PET-OMat-S (machine-learned potential) gives Co₂CuAl (No. 123) a lowest zone-center optical phonon frequency (negative if imaginary) of 83.37 cm-1. SevenNet-0+D3(BJ) (machine-learned potential) predicts that AgHg₂GaS₂Se₂ (No. 8) has a lowest zone-center optical phonon frequency (negative if imaginary) of 16.09 cm-1. MACE-MPA-0 (machine-learned potential) predicts that CsTmO₂ (No. 166) has a lowest zone-center optical phonon frequency (negative if imaginary) of 45.71 cm-1. DFT-PBEsol gives In₂Al₃PAs₄ (No. 44) ((001) in-plane biaxial strain of +2%) a lowest zone-center optical phonon frequency (negative if imaginary) of 49.42 cm-1. PET-OMat-S (machine-learned potential) predicts that Cd₂V₃O₈ (No. 12) has a lowest zone-center optical phonon frequency (negative if imaginary) of 106.2 cm-1. SevenNet-0 (machine-learned potential) predicts that AgAu₃Al₄O₈ (No. 166) has a lowest zone-center optical phonon frequency (negative if imaginary) of 60.16 cm-1. DFT-PBEsol predicts that FeCo₂Pt (No. 123) has a lowest zone-center optical phonon frequency (negative if imaginary) of 133.3 cm-1. SevenNet-0 (machine-learned potential) gives BaNi₃Si (No. 129) a lowest zone-center optical phonon frequency (negative if imaginary) of -37.54 cm-1.